Computed values

## F_O defect in a-In-Ga-Zn-O with a cation ratio of In:Ga:Zn = 2:3:1, O position, pre-defect bond distances (Å): 1.86 (Ga), 2.05 (Zn), 2.10 (In), 2.30 (In)
HISS results
remark: a learned potential made the glass; not checked against measurements; one site in one model
(-1/+1) CTL below the CBM: -0.96 eV

## *BH$_{2}$F → *BHF + *H over Mo(110)
rev-vdW-DF2 results
remark: this method missed its lab check
forward activation barrier from the adsorbed reactant: 0.03 eV
transition-state energy relative to the gas-phase reactant: -2.02 eV

## peroxide state of self-trapped holes (charge +2) in amorphous In-Zn oxide with cation ratio In:Zn = 1:2
DD-PBE0 results
remark: a learned potential made the glass; not checked against measurements, and a related check on crystals missed
SD of ε(+2/0) over sites at the valence band top: 0.15 eV
VBM-referenced (+2/0) transition level standard deviation over sites at the upper edge of the valence band: 0.09 eV

## H transfer from adsorbed CH$_{3}$N to the Si/Ti-terminated C54-TiSi$_{2}$(131) surface (unit cell with a < b < c) to give CH$_{2}$N* and H*
harmonic transition-state theory on r²SCAN+rVV10//rev-vdW-DF2 results
remark: the same calculation in rev-vdW-DF2 missed its lab check on barriers
decadic logarithm of the forward rate coefficient in s⁻¹ at 200 °C: 4.8
decadic logarithm of the forward rate coefficient in s⁻¹ at 300 °C: 6.1
decadic logarithm of the forward rate coefficient in s⁻¹ at 400 °C: 7.1
base-10 logarithm of the per-site reverse rate constant in s⁻¹ at 300 °C and unit coverages: 8.9

## hexagonal MoP (P$\bar{6}$m2), freestanding (11$\bar{2}$0) thin film (t = 0.49 nm), number of atomic layers: 3, T: 300 K, transport axis: [0001]
PBEsol on rescaled r²SCAN geometries results
remark: not checked against measurements
width-normalized ballistic conductance at ΔE$_{F}$ = -0.2 eV: 2.51 G₀/nm
width-normalized ballistic conductance at ΔE$_{F}$ = -0.1 eV: 1.61 G₀/nm
width-normalized ballistic conductance at ΔE$_{F}$ = +0.1 eV: 2.48 G₀/nm
width-normalized ballistic conductance at ΔE$_{F}$ = +0.2 eV: 2.64 G₀/nm

## single aluminum atom on the (111) face of rhodium, no chemical reaction with the support
r²SCAN+rVV10 results
remark: this method missed its lab check; the slab's magnetism may be an artefact
atomic binding energy to the surface, referenced to the atom in vacuum (positive if bound): 4.75 eV

## Ru(0001)-(2×2) with 0.25 ML of O in hcp sites, surface Ru atom (bonded to 9 Ru, and to 2 O of the adsorbate; 1.3 Å below the adsorbate-free surface's top heavy atom) beside intact adsorbed RuO4, 0.99 nm⁻² coverage
r²SCAN on r²SCAN+rVV10 geometries results
remark: partly dissociated, with a bond stretched by over 18%; at best metastable, as a reacted form is lower
initial-state Bader charge of Ru (no core hole): 0.33 e
Bader charge on Ru in the core-hole state, including the charge of the hole: 0.00 e

## clean W(110), reaction MoO2Cl2 → MoO2Cl* + Cl* at a full inhibitor layer of butanal (bound by butanal → C4H7O* + ½ H2; 4.0 per nm²), surface cell area 1.48 nm², p = 10 Pa
transition-state theory on optB88-vdW//r²SCAN+rVV10 results
remark: not checked against measurements; the product can fall back, so it assumes a further step that takes 1 s; with estimated vibrations
lg(r$_{net}$ / s⁻¹) per site, competing pathways excluded, T = 250 °C: -4.9
lg(r$_{net}$ / s⁻¹) per site, competing pathways excluded, T = 400 °C: -7.0
lg(r$_{net}$ / s⁻¹) per site, competing pathways excluded, T = 550 °C: -8.2

## amorphous In-Ga-Zn oxide (In:Ga:Zn = 2:1:1), Zn atom (bonded to 3 O; to 4 O without the defect; 1.71 Å from the defect) at an O vacancy (charge 0; the missing O was bonded to 3 In and 1 Zn; nearest metals Zn at 1.7 Å, In at 1.8 Å, In at 2.2 Å, In at 2.6 Å and Zn at 3.5 Å)
LAK on r²SCAN geometries results
remark: such values missed their lab check; a learned potential made the glass; the sign means little, as η is near 1
⁶⁷Zn C_Q: 16.3 MHz

## CH$_{3}$CHCH on (010)-oriented ScSi with a mixed Sc/Si terminating layer (crystal axes chosen so that c < a < b)
r²SCAN+rVV10//rev-vdW-DF2 results
remark: the same calculation in rev-vdW-DF2 missed its lab check; the program warned about an electronic state
formation energy w.r.t. CH$_{4}$(g) + H$_{2}$(g): 2.69 eV

## wurtzite GaN (P63mc), Ru on Ga's site, net spin 1 μB at charge +2 and 0 μB at charge +1
DD-r²SCAN + one-dimensional multiphonon theory with HSE06 coupling results
remark: other routes probably dominate; such values missed their lab check badly, and real capture can be far faster
direct multiphonon-emission cross section for valence-band hole capture at 300 K, q = +1: 4.7e-20 cm²

## Ir(111)-(2×2) with 0.25 ML of O in fcc sites, Al atom (in AlCl2; bonded to 2 Cl, and to O and Ir of the surface) of reacted AlMeCl2 (split into AlCl2 (on Ir and O) and CH3 (on O)), 0.98 nm⁻² coverage
r²SCAN on r²SCAN+rVV10 geometries results
remark: other products may be lower
initial-state Bader charge of Al (no core hole): 2.33 e
Bader charge on Al in the core-hole state, including the charge of the hole: 2.07 e
number of electrons gained by the adsorbate on core-hole formation from Bader analysis, which overestimates the charge transfer: 1.07

## cubic PtAl (P2$_{1}$3), randomly located aluminum vacancy defects (V_Al), c = 6.2/100 per lattice site, or 12% relative to Al sites only, static ions, directional average
PBEsol + Kubo-Greenwood results
remark: not checked against measurements; may be somewhat high, as the method gives the perfect crystal a resistivity too; the host has few or slow carriers, so it may be off severalfold; spin-orbit coupling, which is left out, would probably lower it
electrical resistivity in the T → 0 limit: 76.8 micro-ohm cm
specific residual resistivity of the defects ρ$_{0}$/c: 12 μΩ cm per % of sites

## the gas-phase dissociative electron attachment e⁻ + nBuOH → nBu⁻ + OH, parent molecule: 1-butanol
ωB97M-V//ωB97X-D3(BJ) results
remark: not checked against measurements
0 K thermochemical limit for the reaction: 4.00 eV

## H$_{2}$ as a molecular interstitial in an amorphous oxide with cation composition In:Zn = 2:1, averaged over sites neighbouring voids
DD-PBE0 + transition-state theory with r²SCAN prefactors results
remark: a learned potential made the glass; not checked against measurements; only 4 of 8 sites gave a value
log10 of the lowest-barrier hop's rate per second (charge 0, from one H on metal and a hydroxyl to H2, at 100 °C): 4.6
log10 of the lowest-barrier hop's rate per second (charge 0, from one H on metal and a hydroxyl to H2, at 250 °C): 7.1
log10 of the lowest-barrier hop's rate per second (charge 0, from one H on metal and a hydroxyl to H2, at 400 °C): 8.4

## neutral Fe atom interacting with a neutral Lu atom in vacuum, collision treated classically, repulsive wall only, lowest state found, as a function of relative translational energy
scalar-relativistic LDA results
remark: not checked against measurements
σ$_{MT}$(E = 100 eV): 3.72 Å²
σ$_{MT}$(E = 300 eV): 2.50 Å²
σ$_{MT}$(E = 1000 eV): 1.49 Å²
σ$_{MT}$(E = 3000 eV): 0.826 Å²

## fourth transition state in the aqueous cleavage of the Si-N bond of SiF3-N(SiH3)2 (a cluster model of silicon nitride) by water (helped by NH4⁺), 3 further explicit waters, etchant at 1 mol/L, associative path; at this point: Si-N breaks
B3LYP-D4/C-PCM results
Si(central)–N(leaving) bond length: 2.341 Å
imag. freq. (abs. value): 179 cm-1

## CHCC* dissociation into CH* and C2* on Ni(111)
r²SCAN+rVV10//rev-vdW-DF2 results
remark: not checked against measurements
ΔE of reaction with adsorbates at infinite separation: 0.19 eV

## non-polar Pbcn phase of Hf$_{0.5}$Zr$_{0.5}$O$_{2}$ with 6.25% of the cations replaced by Ce, epitaxially strained to the (001) plane of the polar phase at 0% biaxial strain, in its own lowest-energy orientation, single Hf$_{15}$Zr$_{15}$Ce$_{2}$O$_{64}$ SQS
r2SCAN results
remark: not checked against measurements
minimum pseudocubic lattice parameter: 5.078 Å
intermediate edge length of the pseudocubic cell: 5.286 Å
longest edge of the pseudocubic cell: 5.644 Å

## amorphous In-Ga-Zn oxide (In:Ga:Zn = 3:1:2), Zn atom (bonded to 4 O at 1.92 to 2.14 Å), defect-free, quenched sample 5
HSE06 on r²SCAN geometries results
remark: such values missed their lab check; a learned potential made the glass
⁶⁷Zn C_Q: 27.6 MHz

## cubic In$_{2}$O$_{3}$, chromium-on-indium substitution, C2-symmetric In site, charge +1, 2 unpaired electrons
PBEsol results
on-site force constant of Cr along the softest direction: 16.0 eV/Å²
middle eigenvalue of the on-site force-constant matrix of Cr: 19.3 eV/Å²
largest eigenvalue of the on-site force-constant matrix of Cr: 22.2 eV/Å²

## substrate-free ZrO$_{2}$ film 6 cation layers thick, cut parallel to the (001) plane of the tetragonal P42/nmc crystal, indexed with a = 3.6 Å, b = 3.6 Å, c = 5.2 Å, clean slab biaxially strained by +3%, symmetry fixed
HSE06 on r²SCAN+rVV10 geometries results
remark: not checked against measurements
E$_{bulk}$(parent crystal, same strain) − E$_{bulk}$(monoclinic P21/c, unstrained): 215.4 meV per cation

## hydroxylated α-Al2O3(0001), with 15.3 bridging OH per nm², band of the Si-N stretch of N bonded to two C and Si (one mode per cell) at the reacting site after the step O-H* + SiMe2(NMe2)2 → O-SiMe2(NMe2)* + HNMe2, 1.4 nm² cell
r²SCAN+rVV10 results
remark: the product may have lower forms
mean internuclear distance r of the bonds taking part in the stretch: 1.760 Å
Cartesian harmonic force constant k coupling the two atoms along their bond: 16.2 eV/Å²
relative weight of the specified vibration in the band: 22 %

## 180° ferroelectric domain wall parallel to (010) in the polar orthorhombic (Pca2_1) phase of Hf$_{0.5}$Zr$_{0.5}$O$_{2}$, with the tetragonal pattern kept and the polar layers in register, cations ordered in planes that alternate along c
r²SCAN+rVV10 results
mean bond length d$_{av}$ of Hf away from the domain wall: 2.144 Å
mean bond length d$_{av}$ of Zr away from the domain wall: 2.159 Å
mean bond length d$_{av}$ of Hf in the domain-wall layer: 2.156 Å
mean bond length d$_{av}$ of Zr in the domain-wall layer: 2.182 Å
mean bond length about Hf atoms at the energy maximum along the wall-migration path: 2.202 Å
mean bond length about Zr atoms at the energy maximum along the wall-migration path: 2.212 Å

## 3-layer stack of MoSi2N4 in AbBcBbA CaAbAaC AbBcBbA stacking, site order: bottom to top, uppercase = anion
rev-vdW-DF2 with spin-orbit coupling results
remark: not checked against measurements
contribution of layer 2 from the bottom to the conduction band minimum: 0.00 %
contribution of layer 3 from the bottom to the conduction band minimum: 50 %

## InGaZnO$_{4}$ (amorphous, low density, 4.75 g/cm³), O atom (neighbours Zn at 1.96 Å (which has 3 O), Zn at 2.03 Å (4 O), In at 2.18 Å (6 O), In at 2.37 Å (4 O); 3.49 Å from the defect) at an O vacancy (charge +1; the missing O was bonded to 3 In; nearest metals In at 2.0 Å, In at 2.3 Å, In at 2.4 Å, Ga at 3.3 Å and Ga at 3.7 Å)
HSE06 on r²SCAN geometries results
remark: not checked against measurements; a learned potential made the glass; this form is never the stable one in HSE06
Fermi contact coupling A$_{iso}$ of ¹⁷O: -65.9 MHz
¹⁷O hyperfine principal value (smallest in magnitude): -52.3 MHz
oxygen-17 principal hyperfine parameter A of intermediate magnitude: -52.5 MHz
principal ¹⁷O hyperfine coupling constant of largest magnitude: -92.9 MHz

## bare Cu(111), reaction [C4H9S]* + Hf(NMe2)4 → NMe2* + [C4H9S]Hf(NMe2)3 (Hf(NMe2)4 = tetrakis(dimethylamido)hafnium) at a full inhibitor layer of butanethiol (bound by BuSH → C4H9S* + ½ H2; 6.1 per nm²), less one molecule per cell,, 1.48 nm² cell, gas at 10 Pa
transition-state theory on r²SCAN+rVV10 results
remark: not checked against measurements; a surface atom is drawn up, over an unknown barrier; an inhibitor lifts off the surface, over an unknown barrier; from a constrained structure, not a true saddle; with estimated vibrations
log10(ν / s⁻¹) of the reaction out of the adsorbed state at 250 °C: 9.9
common logarithm of the forward reaction rate coefficient (per second, from the adsorbed state) at 250 °C: -24.3

## amorphous Si$_{3}$N$_{4}$ with 4.3 NH$_{2}$ and 4.3 NH per 100 Å² of surface, reaction N-H* + Ru(tmm)(CO)3 → N-Ru(CO)3(tmm·H)* (Ru(tmm)(CO)3 = tricarbonyl(trimethylenemethane)ruthenium) at a full inhibitor layer of benzotriazole (bound by benzotriazole + NH2* → C6H4N3* + NH3; 3.4 per nm²), surface cell area 1.16 nm², p = 10 Pa
transition-state theory on rev-vdW-DF2//r²SCAN+rVV10 results
remark: not checked against measurements; a higher saddle may lie on the way; from a constrained structure, not a true saddle; its edge-sharing tetrahedra may be unusually reactive; one patch of a glass that a learned potential made; the slab has a lower form; the true top may be higher; with estimated vibrations
E$_{a}$(from adsorbed state, 250 °C) in the Arrhenius rate law: 2.97 eV
common logarithm of the forward reaction rate coefficient (per second, from the adsorbed state) at 250 °C: -15.4
log10 of the back-reaction rate constant in s⁻¹ at 250 °C: 7.4
log10 of the forward turnover frequency in s⁻¹ at 250 °C, neglecting the reverse reaction: -25.0

## B3 AlAs, gallium-on-aluminum substitution, N$_{defect}$ = 1E+20 cm-3, zero defect charge
HSE06 (partly with r²SCAN force constants) + T-matrix and Boltzmann transport results
remark: the same calculation in r2SCAN missed its lab check
κ$_{lat}$ at 300 K with the defects modeled as pure mass disorder: 63.6 W/m-K
lattice thermal conductivity at 300 K with defect scattering from force-constant changes only: 97.8 W/m-K

## Si$_{4}$O$_{5}$N$_{2}$/Si(001), Si dangling bond (backed by three Si, a centre of the Pb family) near the interface, 0.9 Å into the Si from interface 1, total charge 0, reaction: Si-H → bare Si + H in a nearby bond
RPBE results
remark: one path at one site in one model; the same calculation in HSE06 missed its lab check
forward energy barrier: 2.34 eV
E$_{TS}$ − E$_{FS}$: 0.47 eV
reaction energy (negative = exothermic): 1.87 eV

## C2/m β-Ga$_{2}$O$_{3}$ as a free-standing (001) film of 6 cation layers, indexed on a 12.2 × 3.0 × 5.8 Å cell, 2×1 cell, with 1 × (O replaced by 2 F) on each face per 37 Å² cell
r²SCAN+rVV10 results
remark: not checked against measurements; the k-mesh can miss a band edge
ionisation energy (mean of both faces): 7.49 eV
EA (average of both surfaces): 5.53 eV
theoretical bandgap energy (counting any surface states): 1.96 eV

## bare Pnma-NiSi(010) (shortest cell edge along b), surface Si atom (bonded to 4 Ni, and to O of the adsorbate; 0.1 Å above the adsorbate-free surface's top heavy atom) beside intact adsorbed W(CO)6, 0.89 nm⁻² coverage
r²SCAN+rVV10 results
remark: the thin slab distorts; the surface is metastable, as it has a lower form; a bond of the surface opens
shortest Si–Ni bond length: 2.24 Å
largest bond length d(Si–Ni): 2.36 Å
d(Si–O_ads): 1.81 Å